Simulation summary

With LDA, we obtain for tetragonal CSi13 in I-4m2, #119 an electronic density of states near the Fermi level (within about 0.4 eV) of 0.058 states/eV per atom. With WC, we obtain for tetragonal GeSi3Ti2 in P4/nmm, #129 an electronic density of states near the Fermi level (within about 0.4 eV) of 0.815 states/eV per atom. Calculations on trigonal C6Ta4TiV in P-3m1, #164 with r2SCAN+D3(BJ)-ATM yield an electronic density of states near the Fermi level (within about 0.4 eV) of 0.341 states/eV per atom. Calculations on orthorhombic BiFeO4 in Cmmm, #65 with PBEsol+U+SOC yield an electronic density of states near the Fermi level (within about 0.4 eV) of 0.104 states/eV per atom, a highest spin magnetic moment among all atomic sites of 4.384 Bohr magnetons and a maximum absolute m_orb over all atomic sites of 0.015 Bohr magnetons. Calculations on tetragonal BaGe2Mg2Sr in P4mm, #99 with optB86b-vdW yield an electronic density of states near the Fermi level (within about 0.4 eV) of 0.157 states/eV per atom. With HSE06, we obtain for HfScAu8Zn2 in P-1 an electronic density of states near the Fermi level (within about 0.4 eV) of 0.284 states/eV per atom. Calculations on orthorhombic InPtZnZr in Imm2, #44 with WC yield an electronic density of states near the Fermi level (within about 0.4 eV) of 0.372 states/eV per atom. With r2SCAN+D3(BJ)-ATM, we obtain for CaMgScWO6 in Cm an electronic density of states near the Fermi level (within about 0.4 eV) of 0.424 states/eV per atom and an enthalpy of mixing ΔH_mix from the C2/m end members Ca2ScWO6 and Mg2ScWO6 of 16.61 meV atom⁻¹. Calculations on AlB2-type yttrium diboride with PBEsol yield an electronic density of states near the Fermi level (within about 0.4 eV) of 0.352 states/eV per atom, an orientationally averaged unscreened plasma frequency of 5.282 eV, a basal-plane Drude plasma energy ħω_p of 5.506 eV, a Drude plasma frequency for light polarized along c of 4.803 eV, a (ρλ)_avg over directions of 11.16 10⁻¹⁶ Ω m² and a ρ0λ within the basal plane of 10.07 10⁻¹⁶ Ω m². With PBEsol+SOC, we obtain for trigonal Co9TaTi2 in P-3m1, #164 an electronic density of states near the Fermi level (within about 0.4 eV) of 1.360 states/eV per atom. With HSE06, we obtain for orthorhombic NbNi4V in Cmmm, #65 an electronic density of states near the Fermi level (within about 0.4 eV) of 0.358 states/eV per atom and a highest zone-center phonon frequency of the computed cell of 285.0 cm^-1. Calculations on Hf3Zr3C in P1 with PBEsol yield an electronic density of states near the Fermi level (within about 0.4 eV) of 0.926 states/eV per atom, an isotropic shear modulus μ (Hill approximation) of 59.77 GPa, a Young's modulus E in the Hill approximation of 153.1 GPa, a highest zone-center phonon frequency of the computed cell of 570.2 cm^-1, an enthalpy of mixing ΔH_mix from the P-31m end members Hf6C and Zr6C of 0.900 meV atom⁻¹ and a VRH Poisson's ratio of 0.281. Calculations on orthorhombic Al3Au5CuZr3 in Imm2, #44 with PBEsol yield an electronic density of states near the Fermi level (within about 0.4 eV) of 0.311 states/eV per atom. Calculations on monoclinic Nb5Pb in P2/m, #10 with r2SCAN yield an electronic density of states near the Fermi level (within about 0.4 eV) of 0.769 states/eV per atom and a highest zone-center phonon frequency of the computed cell of 233.6 cm^-1. Calculations on monoclinic CaMo2O5 in P2_1/m, #11 (biaxial ε∥ = +3%, (100) plane) with LDA yield an electronic density of states near the Fermi level (within about 0.4 eV) of 0.459 states/eV per atom. Calculations on CaMg2Pt2 in I4/mmm with PBEsol yield an electronic density of states near the Fermi level (within about 0.4 eV) of 0.337 states/eV per atom. Calculations on orthorhombic GaInP4Sb2 in Amm2, #38 with HSEsol yield an electronic density of states near the Fermi level (within about 0.4 eV) of 0.214 states/eV per atom. With PBEsol, we obtain for tetragonal CSi5Y8 in I-4, #82 (biaxial ε∥ = -1.2%, (001) plane) an electronic density of states near the Fermi level (within about 0.4 eV) of 0.426 states/eV per atom, an E(ε) − E(0) of 4.073 meV atom⁻¹ and a mean in-plane normal stress in the tension-positive convention of -2.459 GPa. Calculations on tetragonal FeIr3 in P4/mmm, #123 with r2SCAN yield an electronic density of states near the Fermi level (within about 0.4 eV) of 0.918 states/eV per atom and a highest spin magnetic moment among all atomic sites of 3.212 Bohr magnetons. Calculations on Hf6ZrTiRh4 in I4mm with HISS yield an electronic density of states near the Fermi level (within about 0.4 eV) of 0.458 states/eV per atom. Calculations on orthorhombic AgGaSc in Amm2, #38 with r2SCAN yield an electronic density of states near the Fermi level (within about 0.4 eV) of 0.605 states/eV per atom. With LDA, we obtain for hexagonal N2VW in P-6, #174 an electronic density of states near the Fermi level (within about 0.4 eV) of 0.465 states/eV per atom. With vdW-DF2, we obtain for orthorhombic AgAlCuIn3 in I2_12_12_1, #24 an electronic density of states near the Fermi level (within about 0.4 eV) of 0.445 states/eV per atom and an enthalpy of mixing ΔH_mix from the P4/mmm end members AgCuIn4 and AgCuAl4 of 49.96 meV atom⁻¹. Calculations on Y3ScHf4Ag4 in Cm with PBEsol yield an electronic density of states near the Fermi level (within about 0.4 eV) of 0.848 states/eV per atom, a highest zone-center phonon frequency of the computed cell of 212.7 cm^-1 and an enthalpy of mixing ΔH_mix from the Cmcm end members ScHfAg and YHfAg of 7.601 meV atom⁻¹.